Ca7Cu17O24 (calcium copper oxide) (space group Pmm2, No. 25) by r2SCAN+U => volume 11.7 A^3/atom
InTi3S6 (indium titanium sulfide) (space group C2/m, No. 12) by r2SCAN+rVV10 => magnetization M 0.00 μ_B/atom
cristobalite-type BAsO4 by HSE06 with spin-orbit coupling where it matters, over all directions => electron band mass 0.65 m0
CaSiN2 (space group I-42d), (110) surface by band alignment in G0W0 (on r2SCAN's bands) (remark: about 0.6 eV less on a face of like energy) => ionisation energy of the most stable surface (G₀W₀) 5.90 eV, G0W0 electron affinity of the most stable surface -0.34 eV
LiGdGe30Te24Se8 (space group Cm, No. 8) by r2SCAN+rVV10 => calculated density 5.92 g/cm^3, cohesion energy 3.43 eV atom⁻¹
Hf3TaFe4Sn4 (space group P-43m) by DFT-r2SCAN => calculated density 10.02 g/cm^3, decomposition energy (negative if stable) 121 meV/atom, cohesion energy 5.00 eV atom⁻¹, density of states at the Fermi energy 0.30 per eV per atom
CuBe4AlO6 (space group P63/mmc), (11-20) surface by r2SCAN+U => IP 5.09 eV
MnNb2O3 (manganese niobium oxide) (space group P4/mmm, No. 123), (100) face by DFT-PBEsol => surface energy γ 1.35 J m⁻²
intermetallic LiRuGaSn (space group F-43m, No. 216) by DFT-r2SCAN => calculated energy band gap 0.00 eV
SnSb2O6(OH)2 (space group C2/m), scheme: MBD-FI, parts: layers by HSE06+MBD-FI (on r2SCAN+rVV10's structures) => HSE06+MBD-FI exfoliation energy 51.5 meV Å⁻²
Cs6PdI4 (space group R-3c) by r2SCAN+rVV10 => magnetization M 0.00 μ_B/atom
LiBaSb (lithium barium antimonide) (space group P63/mmc, No. 194) by DFT-r2SCAN => magnetization M 0.00 μ_B/atom
MnFeTiSb2(PO4)6 (space group P1) by r2SCAN+U => calculated density 3.63 g/cm^3, decomposition energy (negative if stable) 29 meV/atom
Cs4Zn3F10 (cesium zinc fluoride) (space group Cmce, No. 64), (111) face by DFT-r2SCAN => surface energy γ 0.33 J m⁻²
LiCuMgSnS4 (space group Pc) by DFT-HSE06 => calculated direct gap Eg^dir 2.38 eV, calculated density 3.29 g/cm^3
Ca3GaN3 (calcium gallium nitride) (space group P63/m, No. 176) by DFT-HSE06 => calculated energy band gap 1.86 eV